interstitial H near the interface of SiO2 on relaxed Si0.25Ge0.75(001), Si0.25Ge0.75, 0.6 Å from interface 2, bonding to Si: 2 at charge +1, 1 at charge -1; HISS (remark: one site in one model; its rebonding leaves an atom further out short of a bond; the same calculation in HSE06 missed its lab check); U_eff (q = 0): -0.42 eV
interstitial C near the interface of Al2O3 on 4H-SiC(0001), 0.5 Å into the amorphous Al2O3 from interface 2, the C face, (000-1), of 4H-SiC against Al2O3, bonded to 1 C + 3 Si at charge +2, bonded to 2 Al + 1 C + 1 Si at charge -4; TASK (remark: one site in one model; includes a wider rearrangement of the stack; its depth differs with its charge; the same calculation in HSE06 missed its lab check); U_eff (q = +1): -0.69 eV
H interstitial near the o-HfO2(100)/a-SiO2 interface, on the a-SiO2 side, 0.9 Å from interface 1, bonds: 1 O at charge +1, 1 Si at charge -1; HSE (remark: one site in one model; the H stays a proton, with its electrons on the stack's own atoms; this method missed its lab check); U_eff (q = 0): -3.52 eV
Al vacancy near the interface of SiO2 on the polar faces of Al0.25Ga0.75N, distance into Al0.25Ga0.75N from interface 1 of 3.1 Å, interface 1 being the metal-polar (0001) face of Al0.25Ga0.75N against SiO2, neighbours 4 N; HSE (remark: one site in one model; a broken-symmetry spin state; this method missed its lab check); U_eff (q = 0): 0.50 eV
interstitial hydrogen close to the interface of a-Al2O3 on 1L MoS2, 0.4 Å into monolayer MoS2 from interface 2, bonded to 1 O in charge state +1 and to 1 Al in charge state -1; r2SCAN+rVV10 (remark: one site in one model; not converged with the cell's size; its depth differs with its charge; the same calculation in HSE06 missed its lab check); U_eff (q = 0): -3.03 eV
Cu on Si's site near the interface of pseudomorphic Si0.75Ge0.25 on Si(001), 2.0 Å into the Si0.75Ge0.25 from interface 1, site bonded to 4 Si; HSE (remark: one site in one model); U_eff (q = 0): 0.27 eV; U_eff (q = -1): 0.50 eV; U_eff (q = -2): 0.35 eV
O interstitial in amorphous Ga-Zn-O (Ga:Zn = 2:1), at a site where it rests at charge 0 as a peroxide ion, with O bonded to Ga at 1.95 Å, Zn at 2.03 Å, Ga at 2.03 Å, and O bonded to Ga at 1.99 Å, Zn at 2.22 Å; HISS (remark: a learned potential made the glass; not checked against measurements, and a related check on crystals missed; a single hole may be bound too weakly; one site in one model; includes a lasting rearrangement of the glass; a lower form of another sort isn't counted); defect correlation energy U_eff: -1.44 eV
near-interface interstitial O atom in the Al2SiO5-on-GaN(0001) stack, 3.1 Å into the amorphous Al2SiO5 from interface 2, the N face, (000-1), of GaN against Al2SiO5, bonded to 1 Al + 1 O at charge +1, bonded to 1 Al + 1 Si at charge -2; r²SCAN (remark: one site in one model; includes a wider rearrangement of the stack; the defect moves or rebonds away from this site; the same calculation in HSE06 missed its lab check); U_eff (q = -1): -0.38 eV
Si vacancy near the SiO2/Si(111) interface, 7.8 Å into the Si from interface 2, Si coordination 4; HISS (remark: one site in one model; a nearby site is lower; a lower state of another sort isn't counted; the same calculation in HSE06 missed its lab check); U_eff (q = +1): 0.21 eV; U_eff (q = 0): 0.71 eV; U_eff (q = -1): 0.36 eV
interstitial O near the SiO2/Si0.75Ge0.25(110) interface, with Si0.75Ge0.25 strained to match Si, Si0.75Ge0.25, 0.3 Å from interface 1, bonding to Si: 2 at charge 0, 2 at charge -2; r²SCAN (remark: one site in one model; its rebonding leaves an atom further out short of a bond; the same calculation in HSE06 missed its lab check); U_eff (q = -1): -2.84 eV
interstitial O in non-crystalline In2O3, at a site where it rests at charge 0 as a peroxide ion, with O bonded to In at 2.20 Å, In at 2.49 Å, In at 2.58 Å, In at 2.65 Å, and O bonded to In at 2.21 Å, In at 2.27 Å, In at 2.31 Å; DD-PBE0 (remark: a learned potential made the glass; not checked against measurements, and a related check on crystals missed; a single hole may be bound too weakly; one site in one model; a lower form of another sort isn't counted); defect correlation energy U_eff: -1.26 eV
interstitial H near the interface of SiO2 on the polar faces of 4H-SiC, 3.1 Å into the amorphous SiO2 from interface 2, the C face, (000-1), of 4H-SiC against SiO2, bonded to 1 O at charge +1, bonded to 1 O at charge -1; r²SCAN (remark: one site in one model; its rebonding leaves an atom further out short of a bond; the H stays a proton, with its electrons on the stack's own atoms; the same calculation in HSE06 missed its lab check); U_eff (q = 0): 1.66 eV
oxygen vacancy close to the interface between amorphous SiO2 and (-201) β-Ga2O3, 3.8 Å into the β-Ga2O3 layer from interface 2, site with 3 gallium neighbours; r²SCAN (remark: one site in one model; the same calculation in HSE06 missed its lab check); U_eff (q = +1): -0.61 eV
O interstitial near the o-Hf0.5Zr0.5O2(100)/a-SiO2 interface, 3.0 Å into the orthorhombic Hf0.5Zr0.5O2 from interface 2, bonded to 1 Hf + 2 Zr at charge +1, bonded to 1 Hf + 2 Zr at charge -2; HSE (remark: one site in one model; includes a wider rearrangement of the stack; the defect moves or rebonds away from this site; its depth differs with its charge; this method missed its lab check); U_eff (q = 0): 1.62 eV
nitrogen on the oxygen site near the interface of a-HfO2 on a-InGa3Zn2O8, 1.9 Å deep in the a-HfO2 layer measured from interface 1, bonded to 3 Hf and 1 Zn; TASK (remark: one site in one model; includes a wider rearrangement of the stack; the same calculation in HSE06 missed its lab check); U_eff (q = +1): 0.51 eV; U_eff (q = 0): -0.61 eV
zinc on the silicon site near the interface of a-SiO2 on a-InGaZnO4, 2.3 Å from interface 1 in a-SiO2, coordinated by 4 O; HISS (remark: one site in one model; includes a wider rearrangement of the stack; involves a charge at which the stack's own anions bond to each other; not converged with the cell's size; the same calculation in HSE06 missed its lab check); U_eff (q = +1): 0.52 eV; U_eff (q = 0): 0.93 eV; U_eff (q = -1): 0.69 eV
As-vacancy defect near the interface between Al2O3 and In0.5Ga0.5As(110), IF 1, upper (110) In0.5Ga0.5As face against Al2O3, depth 7.1 Å in In0.5Ga0.5As, NN: 2 Ga, 2 In; HISS (remark: one site in one model; includes a wider rearrangement of the stack; the same calculation in HSE06 missed its lab check); U_eff (q = -1): 0.62 eV; U_eff (q = -2): -0.13 eV
Al vacancy in the interfacial region of pseudomorphic Al0.25Ga0.75N on GaN(0001), 1.6 Å into Al0.25Ga0.75N from interface 1, Ga-face (0001) GaN against Al0.25Ga0.75N, site bonded to 4 N; TASK (remark: one site in one model; a broken-symmetry spin state; the same calculation in HSE06 missed its lab check); U_eff (q = 0): 0.87 eV
interstitial H atom in the vicinity of the a-ZrO2/a-Al2O3 interface, on the a-Al2O3 side, 4.7 Å from interface 2, bonds: 1 O at charge +1, 2 Al at charge -1; HSE (remark: one site in one model; its depth differs with its charge; this method missed its lab check); U_eff (q = 0): -3.29 eV
near-interface O interstitial in Si2N2O/Si(001), d = 0.6 Å into Si from interface 2, 2-fold Si coordination for q = 0, 2-fold for q = -2; HSE (remark: one site in one model; its rebonding leaves an atom further out short of a bond; the defect moves or rebonds away from this site; this method missed its lab check); U_eff (q = -1): -4.32 eV
an O vacancy near the interface of Hf0.5Zr0.5O2/SiO2 on Si(001), 2.6 Å into the amorphous SiO2 from interface 4, the lower (001) face of Si against SiO2, at a site bonded to 2 Si; HISS (remark: one site in one model; includes a wider rearrangement of the stack; not converged with the cell's size; the same calculation in HSE06 missed its lab check); U_eff (q = +1): -2.18 eV
O interstitial in amorphous In-Ga-Zn-O (In:Ga:Zn = 10:1:1), site where the 0 charge state forms a peroxide anion, each O coordinated to two In, at 2.17 and 2.21 Å for one O and 2.16 and 2.24 Å for the other; HSE (remark: a learned potential made the glass; not checked against measurements, and a related check on crystals missed; a single hole may be bound too weakly; one site in one model; includes a lasting rearrangement of the glass); defect correlation energy U_eff: -1.15 eV
gallium on the hafnium site near the interface of a-HfO2 on a-In3GaZn2O8, 1.2 Å from interface 2 in a-HfO2, coordinated by 6 O; TASK (remark: one site in one model; involves a charge at which the stack's own anions bond to each other; the same calculation in HSE06 missed its lab check); U_eff (q = 0): -0.20 eV
near-interface O interstitial in Al2O3/Si(001), interface 2, Al2O3 against the lower (001) face of Si, 1.9 Å into the Si, bonded to 2 Si when charged 0, to 2 Si when charged -2; TASK (remark: one site in one model; includes a wider rearrangement of the stack; its rebonding leaves an atom further out short of a bond; not converged with the cell's size; its depth differs with its charge; the same calculation in HSE06 missed its lab check); U_eff (q = -1): 0.16 eV
O interstitial in amorphous In-Ga-Zn-O (In:Ga:Zn = 1:3:2), site whose relaxed q = 0 state is a peroxy group, bonds in Å: first O to Ga 1.88 and Zn 2.05, second O to Zn 2.13 and In 2.21; HSE06 (relaxed in HSE06) (remark: a learned potential made the glass; not checked against measurements, and a related check on crystals missed; one site in one model; includes a lasting rearrangement of the glass); defect correlation energy U_eff: -0.92 eV
O interstitial in amorphous In-Zn-O (In:Zn = 2:1), site where the 0 charge state forms a peroxide anion, each O coordinated to two In, at 2.21 and 2.37 Å for one O and 2.18 and 2.18 Å for the other; HSE06 (relaxed in HSE06) (remark: a learned potential made the glass; not checked against measurements, and a related check on crystals missed; one site in one model; includes a lasting rearrangement of the glass); defect correlation energy U_eff: -1.30 eV
O interstitial in amorphous Ga-Zn-O (Ga:Zn = 1:2), site that relaxes to a peroxide ion in charge state 0, with one O bonded to two Ga at 1.94 and 1.94 Å and the second O to two Zn at 2.05 and 2.06 Å; HSE06 (relaxed in HSE06) (remark: a learned potential made the glass; not checked against measurements, and a related check on crystals missed; one site in one model; a lower form exists; includes a lasting rearrangement of the glass); defect correlation energy U_eff: -0.15 eV
a-InGaZnO (In:Ga:Zn = 3:1:1) with one O atom replaced by N, where the host O had one 1.92 Å bond to Zn and two bonds to In of 2.06 and 2.08 Å; DD-PBE0 (remark: a learned potential made the glass; not checked against measurements, and a related check on crystals missed; a single hole may be bound too weakly; one site in one model; includes a lasting rearrangement of the glass); defect correlation energy U_eff: -0.24 eV
interstitial In near the interface of amorphous Al2O3 on amorphous InGa3Zn2O8, 2.8 Å into the amorphous InGa3Zn2O8 from interface 1, bonded to 6 O at charge +3, bonded to 1 Ga + 3 O at charge +1; r²SCAN (remark: one site in one model; includes a wider rearrangement of the stack; not converged with the cell's size; the same calculation in HSE06 missed its lab check); U_eff (q = +2): -0.29 eV
H interstitial near the o-Hf0.5Zr0.5O2(100)/a-Al2O3 interface, on the a-Al2O3 side, 0.1 Å from interface 1, bonds: 1 O at charge +1, 2 Al at charge -1; TASK (remark: one site in one model; the H stays a proton, with its electrons on the stack's own atoms; its depth differs with its charge; the same calculation in HSE06 missed its lab check); U_eff (q = 0): -2.82 eV
silicon on the aluminum site near the interface of a-Al2O3 on a-SiO2, 1.0 Å from interface 2 in a-Al2O3, coordinated by 4 O; HISS (remark: one site in one model; the same calculation in HSE06 missed its lab check); U_eff (q = 0): -0.74 eV
As vacancy in the interfacial region of pseudomorphic In0.5Ga0.5As on InP(001), z = 3.7 Å into In0.5Ga0.5As, with z = 0 at interface 1, site surrounded by 2 Ga and 2 In nearest neighbours; TASK (remark: one site in one model; not converged with the cell's size; the same calculation in HSE06 missed its lab check); U_eff (q = 0): -0.03 eV; U_eff (q = -1): 0.47 eV